compound, symmetry, system, functional, remark, result
wurtzite aluminum nitride, -, "Sc–Zr defect pair (Sc_Al–Zr_Al), in its lowest form at each charge", HSE06, its two charges lie on unlike sites or axes; not checked against measurements, donor level (+1/0) above E_v 4.34 eV; pressure coefficient of the (+1/0) charge transition level with respect to the valence band edge 12 meV/GPa; pressure coefficient of the energy separation from the (+1/0) level up to the CBM 32 meV/GPa
gaseous Ni(MeCp), -, name: (methylcyclopentadienyl)nickel, binary-encounter-Bethe (BEB) theory on Hartree-Fock orbitals with an ωB97M-V threshold, not checked against measurements, electron-impact TICS at 8 eV 0.253 Å²; electron-impact TICS at 10 eV 1.11 Å²; electron-impact TICS at 12 eV 1.92 Å²
silicon carbodiimide nitride (Si2CN4), Aea2, Nb substitutional on Si (Nb_Si), HSE06, this method missed its lab check on levels, "zero-phonon line (ZPL) for electron capture at q = +1 3.13 eV; structural relaxation energy after a defect of charge +1 captures an electron 0.75 eV; mean phonon energy ħω for electron capture at q = +1 120 meV; classical CC-diagram barrier to nonradiative electron trapping by a defect of charge +1 1.89 eV; photoluminescence peak energy for radiative recombination of a conduction-band electron with the defect in charge state +1 2.38 eV; PL FWHM (300 K, electron capture, initial charge +1) 0.71 eV"
reaction of water with Ge(OH)F2-OSiH3 (SiGe oxide cluster model) that breaks the Ge–O bond in aqueous solution, -, "3 further explicit waters, in pure water, associative path", ωB97M-V/C-PCM//B3LYP-D4, this method missed its lab check, complexation free energy at 25 °C (reactant complex minus separated reactants) 20.7 kJ mol⁻¹; Gibbs energy change from the separated reactants to the first intermediate (adduct) at 25 °C -8.2 kJ mol⁻¹; ΔG‡(TS2) with respect to the separated reactants for Ge–O bond formation at 25 °C 7.2 kJ mol⁻¹; free energy of intermediate 2 (an adduct) with respect to the isolated reactants at 25 °C -4.3 kJ mol⁻¹; Gibbs free energy of the third intermediate (adduct) relative to the separated reactants at 25 °C 21.3 kJ mol⁻¹; Gibbs free energy change from the separated reactants to the fourth intermediate (an adduct) at 25 °C 8.8 kJ mol⁻¹
adsorbate-free Ru(0001), -, "C atom (bonded to H and 2 C, and to Ru of the surface) of intact adsorbed 2,2,6,6-tetramethyl-3,5-heptanedione (enol), coverage 0.63 per nm²", RPBE ΔSCF on r²SCAN+rVV10 geometries, not checked against measurements, "core-level C 1s binding-energy shift (relative to C bonded to H and 2 C in gaseous Hthd, after adding the adsorbate-free surface's work function) -0.53 eV"
α-quartz silicon dioxide, P3221, "Hf–Zr defect pair (Hf_Si–Zr_Si), charge -1, spin 1/2, about C1 symmetry, nucleus: Hf with 4 O at 1.92 to 1.95 Å, part of the defect, 3.06 Å from the atom with the most spin", HSE06, "hardly checked against measurements for such a metal; a lower, rearranged state exists; the isotropic part lacks core polarization", ¹⁷⁷Hf Fermi contact hyperfine interaction 132 MHz; ¹⁷⁷Hf anisotropic hyperfine parameter b (A∥ = a + 2b) 14.3 MHz
"fluorinated monoclinic HfO2(-111), with 18.3 F per nm²", -, "F atom (bonded to Mo, and to Hf of the surface) of intact adsorbed MoF6, coverage 0.76 per nm²", PBEsol ΔSCF on r²SCAN+rVV10 geometries, "its lab check passed, but had no case like this; the surface is metastable, as it has a lower form; a bond of the surface opens", "F 1s binding energy (referenced to the vacuum level of the adsorbate-free surface, calibrated to one measured line) 693.02 eV"
a-GaZnO (Ga:Zn = 1:2), -, "Ga atom (bonded to 4 O at 1.83 to 1.87 Å) (the 2nd highest in coupling of 3 such), defect-free, quenched sample 5", r²SCAN, such values missed their lab check; a learned potential made the glass, quadrupole interaction constant C_Q of the ⁷¹Ga nucleus 11.7 MHz; asymmetry parameter of the nuclear quadrupole interaction 0.45